Compound, System, Theory, Remark, Thermochemical threshold at 0 K [eV]
gas-phase dissociative ionization e⁻ + YCl2(OtBu) → YCl2 + OtBu⁺ (rearranged) + 2 e⁻, -, PBE0-D3(BJ)//ωB97X-D3(BJ), not checked against measurements, 10.89
gas-phase ion-pair formation e⁻ + SbMe2(NiPr2) → SbMe(NiPr2)⁺ + CH3⁻ + e⁻, -, r2SCAN-D4//ωB97X-D3(BJ), not checked against measurements, 8.48
gas-phase dissociative ionization e⁻ + AsMe2(OtBu) → AsMe2 + OtBu⁺ (rearranged) + 2 e⁻, -, ωB97M-V//ωB97X-D3(BJ), not checked against measurements, 8.94
gas-phase dissociative electron attachment e⁻ + Ta(NtBu)Cl → Ta(NtBu) + Cl⁻, -, CCSD(T)//ωB97X-D3(BJ), not checked against measurements, 0.90
gas-phase dissociative ionization e⁻ + BMe2(NiPr2) → BMe(NiPr2) + CH3⁺ + 2 e⁻, -, B2GP-PLYP-D3(BJ)//ωB97X-D3(BJ), not checked against measurements, 13.90
gas-phase dissociative electron attachment e⁻ + ZrH(vinyl)3 → ZrH(vinyl)2⁻ (rearranged) + C2H3, -, PBE0-D3(BJ)//ωB97X-D3(BJ), not checked against measurements; a ground state's spin is unsure, 2.78
gas-phase dissociative ionization e⁻ + SbCl2(NEtMe) → SbCl2⁺ + NEtMe + 2 e⁻, -, r2SCAN-D4//ωB97X-D3(BJ), not checked against measurements, 10.49
the gas-phase dissociative ionization e⁻ + VPhCl3 → VPhCl2⁺ (rearranged) + Cl + 2 e⁻, -, ωB97M-V//ωB97X-D3(BJ), not checked against measurements, 11.32
the gas-phase dissociative ionization e⁻ + Nb(NtBu)(OH) → Nb(OH) + NtBu⁺ (rearranged) + 2 e⁻, -, CCSD(T)//ωB97X-D3(BJ), not checked against measurements; a ground state's spin is unsure, 11.79
gas-phase ion-pair formation e⁻ + Hf(allyl)(NMe2)3 → Hf(allyl)(NMe2)2⁺ + NMe2⁻ + e⁻, -, ωB97M-V//ωB97X-D3(BJ), not checked against measurements, 8.47
gas-phase dissociative ionization e⁻ + InH2(NMe2) → InH2 + NMe2⁺ (rearranged) + 2 e⁻, -, CCSD(T)//ωB97X-D3(BJ), not checked against measurements, 8.55
the gas-phase dissociative ionization e⁻ + YCl3(py) → YCl3⁺ + pyridine + 2 e⁻, py: pyridine, ωB97M-V//ωB97X-D3(BJ), not checked against measurements, 12.23
gas-phase dissociative ionization e⁻ + GaCl2(hfac) → GaCl2⁺ + hfac + 2 e⁻, hfac: hexafluoroacetylacetonato, r2SCAN-D4//ωB97X-D3(BJ), not checked against measurements, 12.60
gas-phase dissociative ionization e⁻ + Zr(OMe)4(SMe2) → Zr(OMe)4⁺ + Me2S + 2 e⁻, -, B2GP-PLYP-D3(BJ)//ωB97X-D3(BJ), not checked against measurements, 9.49
the gas-phase dissociative ionization e⁻ + Ti(OMe)4(NHMe2) → Ti(OMe)4 + HNMe2⁺ + 2 e⁻, -, r2SCAN-D4//ωB97X-D3(BJ), not checked against measurements, 8.54
gas-phase ion-pair formation e⁻ + TeMe(NEt2) → Te(NEt2)⁺ + CH3⁻ + e⁻, -, PBE0-D3(BJ)//ωB97X-D3(BJ), not checked against measurements; a ground state's spin is unsure, 9.35